{"formula": "amorphous GeO2", "case": "reaction Ge-O + H2 → Ge-H + H-O of one molecule with one Ge-O bond, at one 1.77 Å bond picked for a low transition state, with the attacked Ge bonded to 4 O, and the leaving O to 2 Ge at an angle of 116° to the bond, at the transition state", "xc": "r2SCAN+rVV10", "remark": "a learned potential made the glass; reducing the cations instead may be far more favourable", "Bader charge on the attacked Ge atom [e]": 2.39, "Bader charge of the leaving oxygen [e]": -1.21, "net Bader charge on the reacting molecule's attacking H [e]": -0.32, "transferred-H Bader charge [e]": 0.44}